First-principles data

formula, symmetry, system, theory, remark, formation energy E_f [eV]
Pt9AgCu2, P4/mmm, "neutral Ag-on-Cu antisite, 48-atom cell, from the pure elements", DFT-PBEsol, -, 0.62
trigonal VNb3Ta2C3, "P3m1, no. 156", "neutral point defect Vac_V, 36-atom simulation cell, with respect to the elemental phases", DFT-HSE06, doubtful: it includes the strain energy of another functional's geometry, 4.93